2H-MoSe2, interstitial ruthenium atom by r2SCAN+rVV10 with HSE06 band edges (remark: a lower state may be missing) => most positive stable charge 2 e
c-Si, substitutional germanium impurity next to an interstitial copper atom, charge +1, atom: Cu with 9 Si at 2.41 to 2.76 Å and 1 Ge at 2.78 Å, part of the defect by HSE06 ΔSCF on r2SCAN geometries (remark: such values missed their lab check, which had only other elements; one k-point can split like atoms by about 0.3 eV) => ΔEB(Cu 2p) relative to Cu_i (q = +1) -0.03 eV
amorphous HfO2 on amorphous InGa3Zn2O8, In atom (bonded to 6 O at 2.03 to 2.48 Å; 3.9 Å from the defect's centre; 3.6 Å into the amorphous InGa3Zn2O8 from the interface) at C on O's site with added H (charge +3; 0.7 Å into the amorphous InGa3Zn2O8 from the interface) in a stack by HSE06 ΔSCF (remark: atoms' shifts narrowly missed their lab check; one small model of the interface; includes a wider rearrangement of the stack; atoms move off their sites; a lower structure may be missing) => In 3d chemical shift from the average binding energy in the bulk-like region of the amorphous InGa3Zn2O8 in the absence of the defect 0.47 eV
low-density a-InGaZnO4 model with ρ = 5.53 g·cm⁻³, O atom (neighbours Ga at 1.87 Å (which has 4 O), Zn at 2.02 Å (4 O), Zn at 2.05 Å (4 O), Ga at 2.13 Å (4 O); 2.53 Å from the defect) at an O vacancy holding two H (charge 0; as two H on metals; the missing O was bonded to 2 In, 1 Ga and 1 Zn; nearest metals Ga at 1.7 Å, Zn at 2.1 Å, In at 2.5 Å, In at 2.8 Å and Ga at 2.9 Å) by LAK on r2SCAN geometries (remark: such values missed their lab check; a learned potential made the glass; the sign means little, as η is near 1) => nuclear quadrupole coupling constant C_Q of ¹⁷O 2.63 MHz, quadrupolar asymmetry parameter ηQ 0.94
gas-phase dissociation LaCl3(NCMe) → LaCl2(NCMe) + Cl, NCMe: acetonitrile by ωB97M-V//ωB97X-D3(BJ) (remark: not checked against measurements) => D_0 5.13 eV
methylated amorphous SiO2 (a model of SiOCH), with 2.8 Si-CH3 and 1.4 OH per nm², AsH3 adsorbed, 1.45 nm² cell by transition-state theory on rev-vdW-DF2//r2SCAN+rVV10 (remark: not checked against measurements; one patch of a glass that a learned potential made; the slab may have a lower form) => Arrhenius activation energy of molecular desorption at 250 °C 0.24 eV, log10 of the rate coefficient for molecular desorption in s⁻¹ at 150 °C 11.5, log10 of the rate coefficient for molecular desorption in s⁻¹ at 250 °C 12.0, log10 of the rate coefficient for molecular desorption in s⁻¹ at 350 °C 12.4, log10 of the rate coefficient for molecular desorption in s⁻¹ at 450 °C 12.6
electron-attachment-induced fragmentation of vapor-phase SOF4 into SF4⁻ and neutral O by CCSD(T)//ωB97X-D3(BJ) (remark: not checked against measurements) => thermochemical onset at 0 K 2.22 eV
amorphous Si40O70 (SiOₓ, x = 1.75), reaction Si-O + H2O → Si-OH + H-O of one molecule with one Si-O bond, single site picked for low TS energy, d(Si–O) = 1.63 Å, attacked Si coordination 4 O, leaving O coordination 2 Si, ∠Si–O–Si = 137°, results for the product by r2SCAN+rVV10 (remark: the glass is a bond-switching model) => QTAIM charge of the attacked Si center 3.26 e, partial charge (Bader) on the leaving O -1.45 e, Bader charge of the oxygen from the molecule -1.46 e, Bader charge on the transferred H atom 0.65 e
indium gallium oxide (amorphous, 1 In per 1 Ga), O atom (neighbours Ga at 1.92 Å (which has 4 O), Ga at 1.97 Å (4 O), In at 2.26 Å (4 O); 2.54 Å from the defect) at an O vacancy (charge +1; the missing O was bonded to 3 In and 1 Ga; nearest metals In at 1.9 Å, In at 2.1 Å, Ga at 2.4 Å, In at 2.6 Å and In at 3.8 Å) by r2SCAN meta-GGA (remark: not checked against measurements; a learned potential made the glass; this form is never the stable one in HSE06) => ¹⁷O isotropic hyperfine coupling constant -52.6 MHz, smallest-magnitude principal component of the oxygen-17 hyperfine interaction -42.2 MHz, ¹⁷O hyperfine tensor eigenvalue of second-largest magnitude -42.3 MHz, ¹⁷O hyperfine coupling Azz (largest-magnitude principal value) -73.3 MHz
wurtzite AlN (space group P63mc, hexagonal), gallium atom occupying an aluminum lattice site next to an interstitial hydrogen atom, Cs-symmetric defect, net charge +1 by r2SCAN meta-GGA (remark: the structure may be metastable in r2SCAN) => H-N bond distance at the defect site 1.010 Å, H···N distance from the defect H atom to the nearest acceptor it points toward 2.509 Å, total spin magnetic moment 0 Bohr magnetons
wurtzite Al0.75Sc0.25N doped with Ca on 6.25% of cation sites and charge-compensated by vacancies on 2.08% of the N sites, fully relaxed Al33Sc12Ca3N47 supercell, one special quasi-random structure by r2SCAN+rVV10 => cell volume normalized per cation site 23.07 Å³, c/a ratio 1.514, average internal parameter u 0.4036
the gas-phase dissociative ionization e⁻ + SnMe(SiH3) → Sn(SiH3) + CH3⁺ + 2 e⁻ by PBE0-D3(BJ)//ωB97X-D3(BJ) (remark: not checked against measurements) => thermochemical onset at 0 K 12.22 eV
uncoated Cu2O(111) substrate, ordered monolayer of the carboxylic acid C11H5F17O2 (R-COOH → RCOO* + H*, R = 1H,1H,2H,2H-perfluorodecyl, H* on a surface anion), surface density 1.61 molecules per nm², 1 in each cell by optB88-vdW on rev-vdW-DF2 geometries (remark: this kind of calculation missed its lab check; such changes were mostly too negative; a non-stoichiometric surface may be more stable; protons moved, so the layer isn't quite the equation's product; includes a rearrangement of the surface; the reference surface relaxed to a lower form) => work function shift ΔΦ on coating (vacuum-level step, excluding band bending) -0.29 eV
aqueous-phase Si–C scission by HF2⁻ in the SiF3-CH(SiH3)2 cluster model of SiC or SiCO, 3 added explicit waters, c(etchant) = 1 mol/L, along the associative path by r2SCAN-D4/SMD//B3LYP-D4 (remark: this method missed its lab check) => largest free energy barrier at 25 °C measured from the reactants or any preceding minimum 90.5 kJ/mol, log10(k_Eyring/s⁻¹) per bond at 25 °C with 1 mol/L etchant -3.1
CH3/TiSi(210) adsorption system (Si-terminated surface, crystal axes chosen so that b < c < a) by optB88-vdW//rev-vdW-DF2 (remark: the same calculation in rev-vdW-DF2 missed its lab check on binding energies) => harmonic Gibbs free energy of adsorption at 10 Pa and 200 °C -0.70 eV, harmonic Gibbs free energy of adsorption at 10 Pa and 300 °C -0.45 eV, harmonic Gibbs free energy of adsorption at 10 Pa and 400 °C -0.20 eV
molybdenite (MoS2) (space group P63/mmc, hexagonal), interstitial hydrogen atom, 2H polytype, at the measured lattice, charge +1, C3v symmetry, local vibrational mode: the highest of 2, mainly a stretch of S-H by GGA-PBEsol => mode frequency (harmonic) 2259 1/cm
initially clean NiO(100) with 0.7 nm⁻² of O replaced, each by 2 Cl, removal of one surface atom as NiCl2(g), simulation cell with a 1.38 nm² cross-section parallel to the surface by rev-vdW-DF2//r2SCAN+rVV10 (remark: not checked against measurements; an upper bound) => ΔE_rem (minimum over sites found, any ligands supplied by the surface) 3.32 eV
amorphous HfO2 film with TiN(001) top and bottom electrodes and 5.2 × 10¹⁴ cm⁻² of extra oxygen, O atom (bonded to 1 B at 1.42 Å, 1 Ti at 2.06 Å and 1 Hf at 2.12 Å; bonded to the added B; 1.9 Å into the amorphous HfO2 from the electrode's outer plane) at interstitial B (2.4 Å into the amorphous HfO2 from the electrode's outer plane) in a stack by r2SCAN ΔSCF (remark: atoms' shifts narrowly missed their lab check; one small model of the interface; the stack has a lower, rebuilt form; includes a wider rearrangement of the stack; the shift's zero is unsure by a few tenths of an eV) => O 1s binding energy shift with respect to the average in defect-free amorphous HfO2 at 3–5.5 Å from the metal 1.64 eV
wurtzite AlN with Ca on 12.5% of the cation sites and compensating vacancies on 4.17% of the N sites, stress-free, one quasi-random Al42Ca6N46 cell by DFT-LDA (remark: the same calculation in r2SCAN+rVV10 missed its lab check) => kt2 (electromechanical coupling) 10.8 %
phosphosilicate glass (P/Si molar ratio 0.125, simulated as Si32P4O74), reaction P-O + NH3 → P-NH2 + H-O of one molecule with one P-O bond, for cleavage of one typical 1.56 Å bond between the P under attack (bound to 4 O) and the departing O (bound to 1 P and 1 Si, bond angle 143°) by PBE0-D3(BJ) on r2SCAN+rVV10 geometries (remark: the glass is a bond-switching model) => theoretical zone-centre energy gap of the cell prior to the molecule's arrival 7.85 eV, theoretical supercell band gap at Γ with the unreacted molecule nearby 7.72 eV, theoretical HOMO–LUMO gap of the product cell at Γ 7.49 eV
the gas-phase reaction Bi(OMe)3 + NH3 → Bi(NH2)(OMe)2 + MeOH by r2SCAN-D4//PBE0-D3(BJ) (remark: not checked against measurements; the saddle lies below the separated products; the barrier from the reactants' complex may be much higher) => ΔH‡ (298 K), one step, relative to separated reactants 20.9 kJ/mol
Al3Sc (space group Pm-3m, cubic), freestanding 1.02 nm (100) film, 5 atomic layers, Al-terminated on both sides, ordered H adlayer of 6 atoms/nm² on the top surface by r2SCAN meta-GGA => DOS at EF per conductor atom 0.447 states/(eV atom)
the gas-phase reaction TeEt2 + HF → TeEtF + C2H6 by ωB97M-V//PBE0-D3(BJ) (remark: not checked against measurements; the barrier from the reactants' complex may be much higher) => ΔH‡ (298 K), one step, relative to separated reactants 208.5 kJ/mol, Gibbs free energy of activation at 298 K and 1 bar (one step, relative to separated reactants) 249 kJ/mol, Gibbs free energy of activation at 500 K and 1 bar (one step, relative to separated reactants) 277 kJ/mol, Gibbs free energy of activation at 700 K and 1 bar (one step, relative to separated reactants) 305 kJ/mol
solid Rh(C5H6ClO2)3 (C5H6ClO2 has SMILES CC(=O)C(Cl)=C(C)[O-]), molecular crystal, sp. gr. C2/c, Z(primitive) = 2, assumed isotypic with the Fe analogue by r2SCAN-D4//rev-vdW-DF2 (remark: the same calculation in rev-vdW-DF2 missed its lab check on differences between like compounds) => electronic energy change on sublimation (no vibrational terms) 132.9 kJ/mol, approximate solid-to-gas enthalpy change at 298 K (static energy change − 2RT) 128.0 kJ/mol, D4 dispersion contribution to the static sublimation energy 93.4 kJ/mol